Calculated properties

Compound & Space group & System & Theory & Remark & Energy relative to the parallel start [meV per Mn atom] \\
\hline
LaMnGe & Pmmn & spins up-down-up-down & LDA & doubtful: it includes the strain energy of another functional's geometry & -5.598 \\
MnAl & Pm-3m & spins tetrahedral & HSE06 & doubtful: it includes the strain energy of another functional's geometry & 59.67 \\